Relaxed structures from a DFT study of the reaction AsH3(g) + Cl* → AsH2* + HCl(g) (exchange with a surface group; the molecule's H atom bonds to the surface group's Cl atom, and the rest of the molecule stays on the surface) at a surface Ga atom on otherwise clean GaP(001)-2×4 with mixed dimers; a neighbouring P bears H

They can include metastable forms, forms that only their symmetry keeps from distorting, and reference structures, such as a clean host or a free molecule. Many lattices were held, and may come from another functional. Learned potentials proposed many of the starting structures, and made any amorphous part.

A slab (1 As, 1 Cl, 50 Ga, 28 H and 50 P atoms), relaxed in r2SCAN+rVV10 with the first 56 atoms held:
130
Lattice="15.3776 0 0 0 15.3776 0 0 0 25" pbc="T T F"
H 0.835 0 6
H 3.01 0 6
H 6.854 0 6
H 8.524 0 6
H 10.698 0 6
H 14.543 0 6
H 3.01 3.844 6
H 4.679 3.844 6
H 6.854 3.844 6
H 10.698 3.844 6
H 12.368 3.844 6
H 14.543 3.844 6
H 0.835 7.689 6
H 3.01 7.689 6
H 6.854 7.689 6
H 8.524 7.689 6
H 10.698 7.689 6
H 14.543 7.689 6
H 3.01 11.533 6
H 4.679 11.533 6
H 6.854 11.533 6
H 10.698 11.533 6
H 12.368 11.533 6
H 14.543 11.533 6
P 1.922 0 6.929
P 5.767 0 6.929
P 9.611 0 6.929
P 13.455 0 6.929
P 1.922 3.844 6.929
P 5.767 3.844 6.929
P 9.611 3.844 6.929
P 13.455 3.844 6.929
P 1.922 7.689 6.929
P 5.767 7.689 6.929
P 9.611 7.689 6.929
P 13.455 7.689 6.929
P 1.922 11.533 6.929
P 5.767 11.533 6.929
P 9.611 11.533 6.929
P 13.455 11.533 6.929
Ga 1.922 1.922 8.288
Ga 5.767 1.922 8.288
Ga 9.611 1.922 8.288
Ga 13.455 1.922 8.288
Ga 1.922 5.767 8.288
Ga 5.767 5.767 8.288
Ga 9.611 5.767 8.288
Ga 13.455 5.767 8.288
Ga 1.922 9.611 8.288
Ga 5.767 9.611 8.288
Ga 9.611 9.611 8.288
Ga 13.455 9.611 8.288
Ga 1.922 13.455 8.288
Ga 5.767 13.455 8.288
Ga 9.611 13.455 8.288
Ga 13.455 13.455 8.288
P 3.849 1.916 9.621
P 11.559 1.911 9.614
P 7.705 1.972 9.624
P 7.704 5.719 9.602
P 3.85 5.772 9.63
P 11.561 5.777 9.626
P 3.85 9.594 9.626
P 11.56 9.596 9.617
P 7.705 9.656 9.628
P 7.704 13.405 9.603
P 3.849 13.468 9.625
P 11.562 13.47 9.623
P 0.021 1.961 9.73
P 0.022 5.737 9.743
P 0.021 9.642 9.732
P 0.021 13.428 9.738
Ga 7.739 7.674 10.894
Ga 7.739 15.366 10.882
Ga 3.907 0.009 10.953
Ga 11.661 0.01 10.952
Ga 3.91 3.837 11.004
Ga 11.533 3.836 10.983
Ga 7.768 3.861 11.027
Ga 3.92 7.684 10.964
Ga 11.65 7.691 10.957
Ga 3.916 11.529 10.98
Ga 7.766 11.546 11.025
Ga 11.529 11.529 10.969
Ga 0.046 0.013 11.117
Ga 0.047 7.697 11.127
Ga 0.079 3.842 11.205
Ga 0.08 11.53 11.186
P 5.848 7.622 12.245
P 9.678 7.635 12.191
P 5.838 15.337 12.225
P 9.682 15.339 12.183
P 5.858 3.882 12.37
P 9.637 3.886 12.395
P 5.854 11.58 12.363
P 9.637 11.582 12.394
P 2.058 0.042 12.508
P 13.46 0.039 12.549
P 13.384 3.821 12.509
P 2.062 7.684 12.523
P 13.445 7.698 12.539
P 13.4 11.522 12.518
P 2.087 3.829 12.592
P 2.083 11.522 12.571
Ga 3.118 13.504 13.414
Ga 12.38 13.492 13.408
Ga 3.254 1.907 13.546
Ga 12.245 1.917 13.523
Ga 3.193 5.775 13.474
Ga 3.179 9.575 13.486
Ga 12.317 9.588 13.482
Ga 9.56 1.85 13.596
Ga 5.942 1.861 13.611
Ga 12.422 5.766 13.559
Ga 5.785 9.549 13.576
Ga 9.711 9.537 13.565
Ga 5.747 5.812 13.849
Ga 9.86 5.841 13.799
Ga 5.627 13.518 13.804
Ga 9.874 13.537 13.794
Ga 7.751 14.496 14.723
P 7.756 8.958 14.863
P 7.756 1.452 15.107
Ga 7.821 6.449 15.141
As 13.889 5.771 15.737
H 0.016 5.636 15.78
H 7.774 9.604 16.121
H 13.788 6.988 16.62
H 13.58 4.753 16.804
Cl 7.852 6.23 17.332

A slab (1 As, 1 Cl, 50 Ga, 28 H and 50 P atoms), relaxed in r2SCAN+rVV10 with the first 56 atoms held:
130
Lattice="15.3776 0 0 0 15.3776 0 0 0 25" pbc="T T F"
H 0.835 0 6
H 3.01 0 6
H 6.854 0 6
H 8.524 0 6
H 10.698 0 6
H 14.543 0 6
H 3.01 3.844 6
H 4.679 3.844 6
H 6.854 3.844 6
H 10.698 3.844 6
H 12.368 3.844 6
H 14.543 3.844 6
H 0.835 7.689 6
H 3.01 7.689 6
H 6.854 7.689 6
H 8.524 7.689 6
H 10.698 7.689 6
H 14.543 7.689 6
H 3.01 11.533 6
H 4.679 11.533 6
H 6.854 11.533 6
H 10.698 11.533 6
H 12.368 11.533 6
H 14.543 11.533 6
P 1.922 0 6.929
P 5.767 0 6.929
P 9.611 0 6.929
P 13.455 0 6.929
P 1.922 3.844 6.929
P 5.767 3.844 6.929
P 9.611 3.844 6.929
P 13.455 3.844 6.929
P 1.922 7.689 6.929
P 5.767 7.689 6.929
P 9.611 7.689 6.929
P 13.455 7.689 6.929
P 1.922 11.533 6.929
P 5.767 11.533 6.929
P 9.611 11.533 6.929
P 13.455 11.533 6.929
Ga 1.922 1.922 8.288
Ga 5.767 1.922 8.288
Ga 9.611 1.922 8.288
Ga 13.455 1.922 8.288
Ga 1.922 5.767 8.288
Ga 5.767 5.767 8.288
Ga 9.611 5.767 8.288
Ga 13.455 5.767 8.288
Ga 1.922 9.611 8.288
Ga 5.767 9.611 8.288
Ga 9.611 9.611 8.288
Ga 13.455 9.611 8.288
Ga 1.922 13.455 8.288
Ga 5.767 13.455 8.288
Ga 9.611 13.455 8.288
Ga 13.455 13.455 8.288
P 3.849 1.91 9.619
P 11.563 1.907 9.617
P 7.707 1.975 9.627
P 7.705 5.727 9.603
P 3.851 5.771 9.631
P 11.556 5.774 9.619
P 3.85 9.599 9.623
P 11.553 9.598 9.612
P 7.705 9.665 9.626
P 7.705 13.404 9.604
P 3.85 13.468 9.625
P 11.563 13.462 9.621
P 0.024 1.958 9.731
P 0.024 5.739 9.741
P 0.023 9.647 9.734
P 0.024 13.425 9.741
Ga 7.755 7.686 10.887
Ga 11.645 7.69 10.945
Ga 7.746 15.365 10.882
Ga 11.668 15.376 10.949
Ga 3.91 0.006 10.956
Ga 3.914 3.828 10.993
Ga 11.546 3.837 10.975
Ga 7.782 3.87 11.023
Ga 3.913 7.69 10.957
Ga 3.915 11.531 10.983
Ga 7.788 11.549 11.035
Ga 11.542 11.522 10.982
Ga 0.048 0.009 11.118
Ga 0.009 7.697 11.124
Ga 0.08 3.843 11.196
Ga 0.061 11.531 11.204
P 5.854 7.643 12.23
P 9.676 7.663 12.202
P 5.844 15.335 12.226
P 9.689 15.334 12.181
P 5.865 3.866 12.358
P 9.654 3.871 12.392
P 5.861 11.587 12.357
P 9.654 11.566 12.397
P 2.065 0.04 12.513
P 13.465 0.026 12.548
P 13.402 3.812 12.512
P 2.054 7.704 12.516
P 13.408 7.727 12.488
P 13.386 11.496 12.515
P 2.09 3.815 12.587
P 2.085 11.526 12.573
Ga 3.135 5.784 13.416
Ga 3.129 13.501 13.421
Ga 12.409 13.461 13.413
Ga 12.27 1.9 13.52
Ga 3.178 9.591 13.497
Ga 9.592 1.835 13.597
Ga 3.269 1.895 13.555
Ga 5.963 1.851 13.614
Ga 12.561 5.793 13.554
Ga 5.793 9.567 13.575
Ga 9.974 9.554 13.602
Ga 10.045 5.822 13.733
Ga 5.646 5.801 13.784
Ga 12.537 9.584 13.792
Ga 5.64 13.518 13.809
Ga 9.9 13.523 13.781
Ga 7.865 6.555 14.681
Ga 7.781 14.481 14.72
P 7.838 9.018 14.794
P 7.778 1.447 15.107
As 13.966 5.912 15.739
H 15.331 6.539 15.717
Cl 13.685 9.459 15.708
H 7.768 9.418 16.151
H 14.345 4.596 16.375
H 13.431 6.597 16.962

A slab (1 As, 1 Cl, 50 Ga, 28 H and 50 P atoms), relaxed in r2SCAN+rVV10 with the first 56 atoms held:
130
Lattice="15.3776 0 0 0 15.3776 0 0 0 25" pbc="T T F"
H 0.835 0 6
H 3.01 0 6
H 6.854 0 6
H 8.524 0 6
H 10.698 0 6
H 14.543 0 6
H 3.01 3.844 6
H 4.679 3.844 6
H 6.854 3.844 6
H 10.698 3.844 6
H 12.368 3.844 6
H 14.543 3.844 6
H 0.835 7.689 6
H 3.01 7.689 6
H 6.854 7.689 6
H 8.524 7.689 6
H 10.698 7.689 6
H 14.543 7.689 6
H 3.01 11.533 6
H 4.679 11.533 6
H 6.854 11.533 6
H 10.698 11.533 6
H 12.368 11.533 6
H 14.543 11.533 6
P 1.922 0 6.929
P 5.767 0 6.929
P 9.611 0 6.929
P 13.455 0 6.929
P 1.922 3.844 6.929
P 5.767 3.844 6.929
P 9.611 3.844 6.929
P 13.455 3.844 6.929
P 1.922 7.689 6.929
P 5.767 7.689 6.929
P 9.611 7.689 6.929
P 13.455 7.689 6.929
P 1.922 11.533 6.929
P 5.767 11.533 6.929
P 9.611 11.533 6.929
P 13.455 11.533 6.929
Ga 1.922 1.922 8.288
Ga 5.767 1.922 8.288
Ga 9.611 1.922 8.288
Ga 13.455 1.922 8.288
Ga 1.922 5.767 8.288
Ga 5.767 5.767 8.288
Ga 9.611 5.767 8.288
Ga 13.455 5.767 8.288
Ga 1.922 9.611 8.288
Ga 5.767 9.611 8.288
Ga 9.611 9.611 8.288
Ga 13.455 9.611 8.288
Ga 1.922 13.455 8.288
Ga 5.767 13.455 8.288
Ga 9.611 13.455 8.288
Ga 13.455 13.455 8.288
P 3.849 1.911 9.617
P 11.56 1.917 9.613
P 7.703 1.972 9.623
P 7.703 5.721 9.6
P 3.851 5.771 9.628
P 11.559 5.777 9.619
P 3.851 9.599 9.625
P 11.561 9.59 9.618
P 7.703 9.659 9.627
P 7.704 13.404 9.605
P 3.851 13.467 9.628
P 11.564 13.469 9.624
P 0.022 1.963 9.732
P 0.021 5.734 9.746
P 0.021 9.64 9.732
P 0.023 13.429 9.739
Ga 11.663 0.014 10.948
Ga 7.745 7.676 10.886
Ga 7.743 15.367 10.882
Ga 3.909 0.009 10.957
Ga 3.901 3.83 10.993
Ga 11.549 3.846 10.985
Ga 7.776 3.863 11.022
Ga 3.913 7.687 10.956
Ga 11.668 7.68 10.959
Ga 3.92 11.53 10.987
Ga 7.771 11.545 11.028
Ga 11.53 11.526 10.967
Ga 0.045 0.015 11.117
Ga 0.013 7.695 11.13
Ga 0.052 3.839 11.221
Ga 0.08 11.529 11.183
P 5.847 7.627 12.234
P 9.682 7.645 12.176
P 5.843 15.338 12.229
P 9.685 15.341 12.181
P 5.855 3.87 12.353
P 9.643 3.879 12.377
P 5.862 11.579 12.374
P 9.64 11.58 12.399
P 2.062 0.045 12.511
P 13.462 0.037 12.549
P 13.37 3.849 12.519
P 2.055 7.693 12.508
P 13.436 7.658 12.543
P 13.406 11.522 12.516
P 2.084 3.818 12.578
P 2.084 11.525 12.574
Ga 3.124 5.775 13.442
Ga 3.123 13.508 13.418
Ga 12.386 13.492 13.408
Ga 12.283 1.939 13.511
Ga 3.164 9.574 13.486
Ga 12.375 9.561 13.458
Ga 3.254 1.911 13.558
Ga 5.951 1.861 13.612
Ga 9.618 1.852 13.596
Ga 5.762 9.544 13.574
Ga 9.79 9.536 13.562
Ga 10.017 5.833 13.726
Ga 5.653 5.796 13.794
Ga 12.548 5.76 13.794
Ga 5.634 13.523 13.811
Ga 9.881 13.54 13.789
Ga 7.765 14.506 14.726
Ga 7.839 6.463 14.815
P 7.778 8.956 14.838
P 7.78 1.471 15.1
Cl 13.63 5.751 15.732
H 7.78 9.514 16.141
H 8.863 4.455 17.349
As 8.396 5.882 17.295
H 9.678 6.515 17.766
H 7.675 5.902 18.628

A slab (1 As, 1 Cl, 50 Ga, 28 H and 50 P atoms), relaxed in r2SCAN+rVV10 with the first 56 atoms held:
130
Lattice="15.3776 0 0 0 15.3776 0 0 0 25" pbc="T T F"
H 0.835 0 6
H 3.01 0 6
H 6.854 0 6
H 8.524 0 6
H 10.698 0 6
H 14.543 0 6
H 3.01 3.844 6
H 4.679 3.844 6
H 6.854 3.844 6
H 10.698 3.844 6
H 12.368 3.844 6
H 14.543 3.844 6
H 0.835 7.689 6
H 3.01 7.689 6
H 6.854 7.689 6
H 8.524 7.689 6
H 10.698 7.689 6
H 14.543 7.689 6
H 3.01 11.533 6
H 4.679 11.533 6
H 6.854 11.533 6
H 10.698 11.533 6
H 12.368 11.533 6
H 14.543 11.533 6
P 1.922 0 6.929
P 5.767 0 6.929
P 9.611 0 6.929
P 13.455 0 6.929
P 1.922 3.844 6.929
P 5.767 3.844 6.929
P 9.611 3.844 6.929
P 13.455 3.844 6.929
P 1.922 7.689 6.929
P 5.767 7.689 6.929
P 9.611 7.689 6.929
P 13.455 7.689 6.929
P 1.922 11.533 6.929
P 5.767 11.533 6.929
P 9.611 11.533 6.929
P 13.455 11.533 6.929
Ga 1.922 1.922 8.288
Ga 5.767 1.922 8.288
Ga 9.611 1.922 8.288
Ga 13.455 1.922 8.288
Ga 1.922 5.767 8.288
Ga 5.767 5.767 8.288
Ga 9.611 5.767 8.288
Ga 13.455 5.767 8.288
Ga 1.922 9.611 8.288
Ga 5.767 9.611 8.288
Ga 9.611 9.611 8.288
Ga 13.455 9.611 8.288
Ga 1.922 13.455 8.288
Ga 5.767 13.455 8.288
Ga 9.611 13.455 8.288
Ga 13.455 13.455 8.288
P 3.85 1.915 9.62
P 11.561 1.912 9.618
P 7.704 1.969 9.622
P 7.704 5.718 9.6
P 3.851 5.772 9.627
P 11.561 5.777 9.625
P 3.85 9.597 9.623
P 11.563 9.595 9.623
P 7.704 9.658 9.627
P 7.704 13.404 9.602
P 3.85 13.468 9.626
P 11.563 13.469 9.624
P 0.02 1.961 9.731
P 0.02 5.738 9.742
P 0.02 9.643 9.732
P 0.021 13.429 9.739
Ga 7.74 7.674 10.89
Ga 7.738 15.364 10.883
Ga 3.907 0.009 10.954
Ga 11.662 0.008 10.956
Ga 3.91 3.836 11
Ga 11.535 3.84 10.987
Ga 7.764 3.858 11.022
Ga 3.918 7.686 10.958
Ga 11.659 7.687 10.963
Ga 3.917 11.529 10.982
Ga 7.766 11.547 11.026
Ga 11.53 11.53 10.977
Ga 0.045 0.013 11.12
Ga 0.042 7.697 11.13
Ga 0.078 3.843 11.204
Ga 0.08 11.531 11.186
P 5.847 7.628 12.235
P 9.678 7.633 12.187
P 5.839 15.34 12.227
P 9.681 15.337 12.182
P 5.857 3.883 12.368
P 9.63 3.879 12.39
P 5.855 11.58 12.366
P 9.632 11.578 12.396
P 2.059 0.042 12.509
P 13.391 3.832 12.53
P 2.063 7.685 12.511
P 13.405 11.521 12.521
P 13.46 0.037 12.554
P 2.09 3.828 12.582
P 13.456 7.683 12.568
P 2.084 11.521 12.571
Ga 3.116 13.503 13.415
Ga 12.381 13.487 13.415
Ga 3.251 1.91 13.548
Ga 12.245 1.92 13.519
Ga 3.176 5.776 13.471
Ga 12.307 5.768 13.486
Ga 3.176 9.57 13.482
Ga 12.319 9.584 13.478
Ga 9.571 1.845 13.599
Ga 5.941 1.863 13.613
Ga 5.78 9.547 13.575
Ga 9.736 9.531 13.568
Ga 5.736 5.822 13.827
Ga 9.748 5.84 13.804
Ga 5.625 13.52 13.806
Ga 9.872 13.534 13.793
Ga 7.751 14.496 14.726
P 7.757 8.954 14.862
P 7.759 1.457 15.109
Ga 7.747 6.469 15.189
H 7.779 9.637 16.102
Cl 11.251 7.979 16.989
H 10.179 7.357 17.437
As 8.135 6.28 17.592
H 7.892 4.788 17.676
H 6.76 6.653 18.103

A slab (1 As, 1 Cl, 50 Ga, 28 H and 50 P atoms), relaxed in r2SCAN+rVV10 with the first 56 atoms held:
130
Lattice="15.3776 0 0 0 15.3776 0 0 0 25" pbc="T T F"
H 0.835 0 6
H 3.01 0 6
H 6.854 0 6
H 8.524 0 6
H 10.698 0 6
H 14.543 0 6
H 3.01 3.844 6
H 4.679 3.844 6
H 6.854 3.844 6
H 10.698 3.844 6
H 12.368 3.844 6
H 14.543 3.844 6
H 0.835 7.689 6
H 3.01 7.689 6
H 6.854 7.689 6
H 8.524 7.689 6
H 10.698 7.689 6
H 14.543 7.689 6
H 3.01 11.533 6
H 4.679 11.533 6
H 6.854 11.533 6
H 10.698 11.533 6
H 12.368 11.533 6
H 14.543 11.533 6
P 1.922 0 6.929
P 5.767 0 6.929
P 9.611 0 6.929
P 13.455 0 6.929
P 1.922 3.844 6.929
P 5.767 3.844 6.929
P 9.611 3.844 6.929
P 13.455 3.844 6.929
P 1.922 7.689 6.929
P 5.767 7.689 6.929
P 9.611 7.689 6.929
P 13.455 7.689 6.929
P 1.922 11.533 6.929
P 5.767 11.533 6.929
P 9.611 11.533 6.929
P 13.455 11.533 6.929
Ga 1.922 1.922 8.288
Ga 5.767 1.922 8.288
Ga 9.611 1.922 8.288
Ga 13.455 1.922 8.288
Ga 1.922 5.767 8.288
Ga 5.767 5.767 8.288
Ga 9.611 5.767 8.288
Ga 13.455 5.767 8.288
Ga 1.922 9.611 8.288
Ga 5.767 9.611 8.288
Ga 9.611 9.611 8.288
Ga 13.455 9.611 8.288
Ga 1.922 13.455 8.288
Ga 5.767 13.455 8.288
Ga 9.611 13.455 8.288
Ga 13.455 13.455 8.288
P 3.85 1.912 9.617
P 11.561 1.912 9.619
P 7.705 1.97 9.626
P 7.704 5.72 9.602
P 3.853 5.771 9.62
P 11.56 5.775 9.63
P 3.849 9.598 9.62
P 11.562 9.595 9.624
P 7.705 9.659 9.627
P 7.704 13.405 9.602
P 3.85 13.468 9.618
P 11.563 13.471 9.627
P 0.018 1.958 9.729
P 0.019 5.738 9.74
P 0.019 9.646 9.729
P 0.019 13.428 9.739
Ga 3.908 0.004 10.948
Ga 3.921 7.685 10.948
Ga 7.726 7.676 10.891
Ga 7.735 15.363 10.885
Ga 11.66 0.011 10.96
Ga 3.913 3.836 10.986
Ga 11.53 3.835 10.993
Ga 7.764 3.861 11.026
Ga 11.643 7.688 10.966
Ga 3.915 11.533 10.973
Ga 7.754 11.548 11.028
Ga 11.527 11.53 10.978
Ga 0.035 0.011 11.119
Ga 0.045 7.699 11.121
Ga 0.077 3.842 11.199
Ga 0.08 11.531 11.187
P 5.836 7.636 12.236
P 9.664 7.629 12.196
P 5.835 15.334 12.227
P 9.679 15.339 12.188
P 5.853 3.881 12.363
P 9.628 3.883 12.405
P 5.841 11.576 12.36
P 9.628 11.583 12.394
P 2.055 0.039 12.497
P 13.392 3.824 12.531
P 2.074 7.689 12.48
P 2.094 11.526 12.547
P 13.401 11.516 12.53
P 13.455 0.038 12.561
P 2.087 3.827 12.566
P 13.457 7.693 12.566
Ga 3.166 5.78 13.437
Ga 3.107 13.502 13.413
Ga 12.374 13.488 13.415
Ga 3.247 1.907 13.518
Ga 12.318 5.767 13.451
Ga 12.293 9.581 13.487
Ga 9.548 1.843 13.607
Ga 5.927 1.86 13.608
Ga 12.239 1.919 13.551
Ga 9.677 9.536 13.563
Ga 3.091 9.575 13.598
Ga 5.691 9.553 13.578
Ga 5.712 5.82 13.818
Ga 9.768 5.842 13.828
Ga 5.618 13.51 13.802
Ga 9.863 13.535 13.798
Ga 7.735 14.491 14.728
P 7.702 8.98 14.848
H 15.245 9.569 14.932
P 7.74 1.45 15.111
Ga 7.729 6.49 15.162
As 1.263 9.535 15.501
H 7.746 9.618 16.111
H 1.064 8.354 16.419
H 1.072 10.615 16.539
Cl 7.727 6.273 17.349

A slab (1 As, 1 Cl, 50 Ga, 28 H and 50 P atoms), relaxed in r2SCAN+rVV10 with the first 56 atoms held:
130
Lattice="15.3776 0 0 0 15.3776 0 0 0 25" pbc="T T F"
H 0.835 0 6
H 3.01 0 6
H 6.854 0 6
H 8.524 0 6
H 10.698 0 6
H 14.543 0 6
H 3.01 3.844 6
H 4.679 3.844 6
H 6.854 3.844 6
H 10.698 3.844 6
H 12.368 3.844 6
H 14.543 3.844 6
H 0.835 7.689 6
H 3.01 7.689 6
H 6.854 7.689 6
H 8.524 7.689 6
H 10.698 7.689 6
H 14.543 7.689 6
H 3.01 11.533 6
H 4.679 11.533 6
H 6.854 11.533 6
H 10.698 11.533 6
H 12.368 11.533 6
H 14.543 11.533 6
P 1.922 0 6.929
P 5.767 0 6.929
P 9.611 0 6.929
P 13.455 0 6.929
P 1.922 3.844 6.929
P 5.767 3.844 6.929
P 9.611 3.844 6.929
P 13.455 3.844 6.929
P 1.922 7.689 6.929
P 5.767 7.689 6.929
P 9.611 7.689 6.929
P 13.455 7.689 6.929
P 1.922 11.533 6.929
P 5.767 11.533 6.929
P 9.611 11.533 6.929
P 13.455 11.533 6.929
Ga 1.922 1.922 8.288
Ga 5.767 1.922 8.288
Ga 9.611 1.922 8.288
Ga 13.455 1.922 8.288
Ga 1.922 5.767 8.288
Ga 5.767 5.767 8.288
Ga 9.611 5.767 8.288
Ga 13.455 5.767 8.288
Ga 1.922 9.611 8.288
Ga 5.767 9.611 8.288
Ga 9.611 9.611 8.288
Ga 13.455 9.611 8.288
Ga 1.922 13.455 8.288
Ga 5.767 13.455 8.288
Ga 9.611 13.455 8.288
Ga 13.455 13.455 8.288
P 3.85 1.913 9.618
P 11.562 1.911 9.618
P 7.706 1.97 9.625
P 7.706 5.721 9.602
P 3.851 5.774 9.629
P 11.558 5.771 9.621
P 3.849 9.598 9.623
P 11.561 9.594 9.622
P 7.706 9.659 9.627
P 7.705 13.405 9.602
P 3.848 13.466 9.625
P 11.561 13.472 9.62
P 0.021 1.958 9.73
P 0.021 5.738 9.741
P 0.021 9.646 9.73
P 0.021 13.428 9.739
Ga 7.745 7.677 10.892
Ga 7.74 15.364 10.885
Ga 3.909 0.007 10.952
Ga 11.662 0.008 10.956
Ga 3.914 3.835 10.993
Ga 11.532 3.836 10.986
Ga 7.767 3.862 11.025
Ga 3.921 7.69 10.959
Ga 11.641 7.68 10.954
Ga 3.917 11.529 10.983
Ga 7.776 11.548 11.025
Ga 11.528 11.533 10.97
Ga 0.041 0.011 11.12
Ga 0.04 7.699 11.121
Ga 0.079 3.841 11.2
Ga 0.08 11.531 11.189
P 5.851 7.629 12.236
P 9.677 7.632 12.198
P 5.84 15.336 12.226
P 9.683 15.336 12.187
P 5.858 3.881 12.365
P 9.634 3.878 12.401
P 5.86 11.583 12.359
P 9.644 11.573 12.396
P 2.059 0.036 12.505
P 13.395 3.823 12.526
P 2.06 7.695 12.515
P 13.44 7.684 12.53
P 13.389 11.524 12.501
P 13.459 0.039 12.556
P 2.09 3.827 12.574
P 2.083 11.518 12.581
Ga 3.18 5.778 13.446
Ga 3.127 13.502 13.413
Ga 12.388 13.488 13.416
Ga 3.254 1.906 13.528
Ga 12.244 1.918 13.542
Ga 12.333 5.767 13.451
Ga 3.209 9.572 13.483
Ga 9.559 1.841 13.606
Ga 5.939 1.861 13.609
Ga 9.805 9.533 13.574
Ga 5.822 9.554 13.568
Ga 12.404 9.588 13.596
Ga 5.727 5.819 13.829
Ga 9.784 5.837 13.816
Ga 5.634 13.515 13.805
Ga 9.877 13.528 13.792
Ga 7.756 14.49 14.728
P 7.795 8.977 14.851
H 0.241 9.634 14.967
P 7.751 1.449 15.112
Ga 7.761 6.482 15.161
As 14.216 9.588 15.518
H 7.778 9.616 16.113
H 14.413 8.407 16.433
H 14.385 10.666 16.562
Cl 7.723 6.252 17.346

A slab (1 As, 1 Cl, 50 Ga, 28 H and 50 P atoms), relaxed in r2SCAN+rVV10 with the first 56 atoms held:
130
Lattice="15.3776 0 0 0 15.3776 0 0 0 25" pbc="T T F"
H 0.835 0 6
H 3.01 0 6
H 6.854 0 6
H 8.524 0 6
H 10.698 0 6
H 14.543 0 6
H 3.01 3.844 6
H 4.679 3.844 6
H 6.854 3.844 6
H 10.698 3.844 6
H 12.368 3.844 6
H 14.543 3.844 6
H 0.835 7.689 6
H 3.01 7.689 6
H 6.854 7.689 6
H 8.524 7.689 6
H 10.698 7.689 6
H 14.543 7.689 6
H 3.01 11.533 6
H 4.679 11.533 6
H 6.854 11.533 6
H 10.698 11.533 6
H 12.368 11.533 6
H 14.543 11.533 6
P 1.922 0 6.929
P 5.767 0 6.929
P 9.611 0 6.929
P 13.455 0 6.929
P 1.922 3.844 6.929
P 5.767 3.844 6.929
P 9.611 3.844 6.929
P 13.455 3.844 6.929
P 1.922 7.689 6.929
P 5.767 7.689 6.929
P 9.611 7.689 6.929
P 13.455 7.689 6.929
P 1.922 11.533 6.929
P 5.767 11.533 6.929
P 9.611 11.533 6.929
P 13.455 11.533 6.929
Ga 1.922 1.922 8.288
Ga 5.767 1.922 8.288
Ga 9.611 1.922 8.288
Ga 13.455 1.922 8.288
Ga 1.922 5.767 8.288
Ga 5.767 5.767 8.288
Ga 9.611 5.767 8.288
Ga 13.455 5.767 8.288
Ga 1.922 9.611 8.288
Ga 5.767 9.611 8.288
Ga 9.611 9.611 8.288
Ga 13.455 9.611 8.288
Ga 1.922 13.455 8.288
Ga 5.767 13.455 8.288
Ga 9.611 13.455 8.288
Ga 13.455 13.455 8.288
P 3.85 1.915 9.62
P 11.561 1.911 9.619
P 7.705 1.971 9.626
P 7.704 5.717 9.602
P 3.851 5.773 9.627
P 11.56 5.773 9.627
P 3.85 9.597 9.62
P 11.561 9.595 9.622
P 7.706 9.659 9.625
P 7.705 13.408 9.601
P 3.849 13.468 9.622
P 11.563 13.473 9.625
P 0.02 1.959 9.73
P 0.02 5.737 9.74
P 0.02 9.645 9.729
P 0.019 13.428 9.738
Ga 7.734 7.676 10.886
Ga 7.737 15.365 10.887
Ga 3.91 0.006 10.952
Ga 11.662 0.011 10.961
Ga 3.914 3.837 10.998
Ga 11.531 3.833 10.992
Ga 7.761 3.86 11.032
Ga 3.921 7.689 10.956
Ga 11.646 7.686 10.961
Ga 3.913 11.53 10.978
Ga 7.765 11.549 11.022
Ga 11.53 11.532 10.973
Ga 0.037 0.01 11.12
Ga 0.047 7.699 11.119
Ga 0.079 3.841 11.202
Ga 0.081 11.53 11.186
P 5.848 7.63 12.233
P 9.669 7.629 12.192
P 5.839 15.338 12.228
P 9.681 15.337 12.188
P 5.854 3.88 12.377
P 9.629 3.878 12.404
P 5.852 11.584 12.356
P 9.635 11.58 12.391
P 2.054 0.035 12.501
P 13.393 3.822 12.529
P 2.062 7.692 12.505
P 13.403 11.518 12.521
P 13.457 0.039 12.561
P 2.088 3.829 12.579
P 13.458 7.689 12.554
P 2.083 11.521 12.57
Ga 12.327 5.768 13.444
Ga 3.116 13.502 13.415
Ga 12.381 13.486 13.417
Ga 3.248 1.902 13.52
Ga 3.174 5.784 13.454
Ga 3.181 9.574 13.481
Ga 12.32 9.583 13.477
Ga 9.55 1.84 13.61
Ga 5.914 1.859 13.626
Ga 12.241 1.918 13.554
Ga 9.721 9.536 13.562
Ga 5.784 9.555 13.563
Ga 5.716 5.814 13.839
Ga 9.784 5.838 13.819
Ga 5.623 13.516 13.802
Ga 9.872 13.531 13.796
Ga 7.746 14.479 14.726
P 7.753 8.979 14.855
P 7.743 1.436 15.113
Ga 7.749 6.485 15.146
H 7.767 9.631 16.11
As 5.187 3.708 16.791
H 4.286 2.548 17.197
Cl 7.709 6.251 17.337
H 4.464 4.67 17.718
H 6.227 3.359 17.829
